Compound  Space group  System  Functional  Lowest ω_opt(Γ) (< 0 if imaginary) [1/cm]
P  -  atomically thin sheet, ε_biax = -0.8% in plane  vdW-DF-C09  100.9
InCuSc2O4  P-6m2, #187  -  DFT-LDA  42.98